Task: estimate the r²SCAN+U result for Li2NiAlCrO5 (R3m).
Answer: modulus of rigidity (G) 78 GPa and elastic modulus (E) 198 GPa

Q: What does r²SCAN+DMFT at 600 K with a fixed double counting give for FeNbTe2 (P3m1) (double counting: fixed, bands: r2scan, kelvin: 600)?
A: The proportion of states on the magnetic ions at the poorer edge of the DMFT band gap, defined as 0 if the gap is absent or set by a broad band is 0.00 %.

Task: estimate the DFT-r2SCAN result for FeIr2 (P-3m1) (remark: the magnetic order is undecided).
Answer: net magnetization 0.00 μB per atom

Q: What does r²SCAN+U give for Mn2AlO2F3 (Pc)?
A: The E_f is -2.91 eV atom⁻¹.

Task: estimate the r²SCAN+U result for Cu4VO4 (P21/m).
Answer: E_f -1.16 eV atom⁻¹

Q: What does r²SCAN+U+rVV10 give for VI3 (P63/mcm)?
A: The altermagnetic (AM) stabilisation energy ΔE = min(E_non-AM) − min(EAM) is -9.6 meV per magnetic atom.

Q: What does DFT-r2SCAN give for SrAg3GaSe4 (Fdd2)?
A: The calculated density is 6.21 g/cm³, the decomposition energy ΔEd (compound minus competing phases) is 38 meV/atom and the crystal binding energy relative to isolated atoms is 3.37 eV atom⁻¹.

Q: What does r²SCAN+U give for RhVOF4 (P-1)?
A: The cell volume per atom is 12.0 Å3/atom.

Q: What does DFT-r2SCAN give for La7B (P63/mmc) (remark: the magnetic order is undecided)?
A: The highest magnetic moment on any atom is 0.30 Bohr magnetons, the magnetization is 0.05 T, the absolute value of the spin polarization at EF is 33 % and the E(lowest non-FM order) − E(FM) is 1 meV per magnetic atom.

Q: What does r²SCAN+DMFT at 600 K with a fixed double counting, paramagnetic give for Li2MgTi3Sb2Te3 (P63mc) (double counting: fixed, bands: r2scan, kelvin: 600)?
A: The DMFT-calculated electronic gap of the paramagnet is 0.0 eV, the max. long-lived local moment mz (DMFT, PM phase) is 0.98 Bohr magnetons and the largest unscreened (instantaneous) local moment along one axis within DMFT is 1.79 Bohr magnetons.

Task: estimate the r²SCAN+U result for HgSc5Cr5F30 (P1).
Answer: E_f -3.56 eV atom⁻¹

Task: estimate the DFT-r2SCAN result for MgZnNiPtS4 (P42nm).
Answer: highest magnetic moment on any atom 1.33 Bohr magnetons, magnetization 0.00 T and E(lowest non-FM order) − E(FM) -28 meV per magnetic atom